Calculated properties

Task: estimate the HSE06 result for the In3Al2P4Sb(11-20) surface in R3m (film thickness 6.2 Å).
Answer: average nearest-neighbor distance 2.468 angstrom, z_max − z_min of the slab's atomic positions 4.918 angstrom and minimum atomic pair distance r_min 2.314 angstrom